Computed values

Crystal	Case	Method	Remark	Transition-state energy (relative to the separated reactants) [eV]	Activation barrier (from the adsorbed state) [eV]	Shift of the transition-state energy by the inhibitor (inhibited less uninhibited surface, each at its best site) [eV]
OH-terminated amorphous HfO₂ (6.7 OH nm⁻²)	reaction O-H* + HfCp2Cl2 → O-Hf(C5H5)2Cl* + HCl (HfCp2Cl2 = dichlorobis(cyclopentadienyl)hafnium) at a full inhibitor layer of bis(dimethylamino)dimethylsilane (bound by SiMe2(NMe2)2 + H* → SiC4H12N* + C2H7N; 1.7 per nm²), 1.19 nm² periodic slab model	optB88-vdW//r²SCAN+rVV10	not checked against measurements; from a constrained structure, not a true saddle; one patch of a glass that a learned potential made	0.56	1.45	1.24